First-principles data

When an O atom (bonded to 2 In, 1 Ga and 1 Zn; 2.62 Å from the defect) at interstitial H (charge -1; as H on metal; nearest metals Zn at 1.7 Å, Zn at 1.8 Å, In at 3.0 Å, Ga at 3.0 Å and In at 3.2 Å) in amorphous indium gallium zinc oxide with an atomic ratio of In:Ga:Zn = 2:1:2 is calculated with DFT (r2SCAN) (remark: such values missed their lab check; a learned potential made the glass; usually not the lowest form at this charge), the electric quadrupole coupling constant C_Q of the O-17 nucleus is 3.68 MHz and the EFG tensor asymmetry is 0.18.